Computed values

formula; space group; system; theory; remark; result
alpha-quartz SiO2; P3221; Ge on Si's site next to S on O's site, charge +1, spin 1/2, about C1 symmetry, nucleus: Ge with 3 O at 1.70 to 1.72 Å and 1 S at 2.25 Å, part of the defect, 2.25 Å from the atom with the most spin; hybrid DFT (HSE06); -; "nuclear quadrupole coupling constant CQ of ⁷³Ge -43.8 MHz; nuclear quadrupole coupling asymmetry η 0.27; net spin within the atom's Voronoi cell -0.003 electrons; s-orbital spin population in the atom's PAW sphere -0.003 electrons; integrated p spin density inside the atomic PAW sphere -0.009 electrons"
rutile GeO2; P42/mnm; As on Ge's site next to Si on Ge's site, charge 0, spin 1/2, about C2v symmetry, nucleus: Ge with 6 O at 1.87 to 1.92 Å, 2.93 Å from the atom with the most spin; DD-PBE0 on HSE06 geometries; "this charge is never the stable one; the sign means little, as η is near 1"; nuclear quadrupole coupling constant CQ of ⁷³Ge 17.9 MHz
C (carbon); Fd-3m, cubic; Ge-vacancy complex, charge +1, spin 1/2, about C2h symmetry, nucleus: Ge with 6 C at 2.02 to 2.04 Å, part of the defect, 2.02 Å from the atom with the most spin; DD-PBE0 on HSE06 geometries; the sign means little, as η is near 1; nuclear quadrupole coupling constant CQ of ⁷³Ge 16.9 MHz